When Pb4SeBr6 (Cm, monoclinic) is calculated with r²SCAN+rVV10, the calculated least direct gap is 2.38 eV. Experiment gives Pb4SeBr6 (Imm2) an optical gap of 1.6 eV (reflection spectra).